Computed values

At the DFT (PBEsol) level, the (010) surface of AuAgBiSe3 (space group P21/m) (6.1 Å film) shows an E_vac − EF of 4.79 eV.
According to N12, the BiSn3LiTe5 (11-20) surface (space group R3m) (t_film = 4.4 Å) has a valence band maximum below the vacuum level of 4.39 eV.